Simulation summary

r2SCAN+D3(BJ) predicts that SbAsO2F2 in P1 has a highest zone-centre vibration of the computed cell of 772.1 cm⁻¹.
HISS gives HfRuVSi2 in I-4m2 a density of states within about 0.2 eV of the Fermi level of 0.207 states/eV per atom, a spin polarisation near the Fermi level of 24.93 % and a largest spin moment on one atom of 1.655 μB.
SevenNet-l3i5 (machine-learned potential) gives ZrNbF6 in Fm-3m a shear modulus (Hill average) of 24.29 GPa, a Young's modulus (Hill average) of 66.59 GPa, an elastic constant C11 of 216.8 GPa, an elastic constant C12 of 20.25 GPa, an elastic constant C44 of 4.18 GPa and a Poisson's ratio (Hill average) of 0.371.
r2SCAN meta-GGA predicts that TiRh5 in Cmmm has a lowest optical phonon at the zone centre (negative if imaginary) of 134.9 cm⁻¹.